First-principles data

According to PBE spin-spin tensor, NV⁻ in strained 3C-SiC (3 back-site Sn atoms, ε = (+2, +2, −2)%) has a longitudinal zero-field splitting of 1185 MHz.

According to VASP (PBE), the diamond NV⁻ center under an applied strain of (+0.6, +0.6, 0)% has a longitudinal zero-field splitting of 2872 MHz, a rhombic ZFS parameter of 0.551 MHz, an A_iso(¹³C, C1) of 92.9 MHz and a dipolar coupling constant b for ¹³C on site C1 of 26.5 MHz.